First-principles data

As2 Cu2 Li2 Y1 (R-3m) by r²SCAN → resistivity at 300 K of a square wire 8 nm wide in r2SCAN 75.7 μΩ cm
Ag5 Ca1 P1 (P4/nmm) by r²SCAN → resistivity at 300 K of a square wire 8 nm wide in r2SCAN 27.2 μΩ cm
Ga2 Li3 (R-3m) by r²SCAN → resistivity at 300 K of a square wire 8 nm wide in r2SCAN 27.1 μΩ cm
CaGa2 (Imma) by r²SCAN → resistivity at 300 K of a square wire 8 nm wide in r2SCAN 41.9 μΩ cm
Au2 Bi1 Mg3 (P4/mmm) by r²SCAN → resistivity at 300 K of a square wire 8 nm wide in r2SCAN 17.2 μΩ cm
CaNiCu3Al (Amm2) by r²SCAN → resistivity at 300 K of a square wire 8 nm wide in r2SCAN 15.2 μΩ cm
full-Heusler LuPd2Sn by r²SCAN → resistivity at 300 K of a square wire 8 nm wide in r2SCAN 59.7 μΩ cm
LaZn5 (P6/mmm) by r²SCAN → resistivity at 300 K of a square wire 8 nm wide in r2SCAN 31.9 μΩ cm
Zr2CSe MAX phase (P63/mmc) by r²SCAN → resistivity at 300 K of a square wire 8 nm wide in r2SCAN 44.2 μΩ cm
ZrZnGa2 (P4/mmm) by r²SCAN → resistivity at 300 K of a square wire 8 nm wide in r2SCAN 25.7 μΩ cm
B1 Mg1 (P63/mmc) by r²SCAN → resistivity at 300 K of a square wire 8 nm wide in r2SCAN 20.2 μΩ cm
Be4 Li1 Mg1 (F-43m) by r²SCAN → resistivity at 300 K of a square wire 8 nm wide in r2SCAN 17.9 μΩ cm
RbRu2P2 (I4/mmm) by r²SCAN → resistivity at 300 K of a square wire 8 nm wide in r2SCAN 30.3 μΩ cm
Cu1 Sb3 Zr2 (P-4m2) by r²SCAN → resistivity at 300 K of a square wire 8 nm wide in r2SCAN 52.1 μΩ cm
Be2 Pt3 Sr1 (P6/mmm) by r²SCAN → resistivity at 300 K of a square wire 8 nm wide in r2SCAN 6.8 μΩ cm
Ga2 Sr1 (P6/mmm) by r²SCAN → resistivity at 300 K of a square wire 8 nm wide in r2SCAN 39.1 μΩ cm
MgRh2In (Fm-3m) by r²SCAN → resistivity at 300 K of a square wire 8 nm wide in r2SCAN 20.2 μΩ cm
Ca2 H4 Ir1 (I4/mmm) by r²SCAN → resistivity at 300 K of a square wire 8 nm wide in r2SCAN 62.5 μΩ cm
Pd1 Te1 (R3m) by r²SCAN → resistivity at 300 K of a square wire 8 nm wide in r2SCAN 26.3 μΩ cm
As1 Cd2 Ge1 K2 (P4mm) by r²SCAN → resistivity at 300 K of a square wire 8 nm wide in r2SCAN 25.1 μΩ cm
Cu1 K1 Sr1 (P-3m1) by r²SCAN → resistivity at 300 K of a square wire 8 nm wide in r2SCAN 25.1 μΩ cm
Cu2 K1 S2 (I4/mmm) by r²SCAN → resistivity at 300 K of a square wire 8 nm wide in r2SCAN 52.2 μΩ cm
H2 Pd3 Sr1 (R-3m) by r²SCAN → resistivity at 300 K of a square wire 8 nm wide in r2SCAN 27.9 μΩ cm
Li4Pd3Ag (P-6m2) by r²SCAN → resistivity at 300 K of a square wire 8 nm wide in r2SCAN 9.1 μΩ cm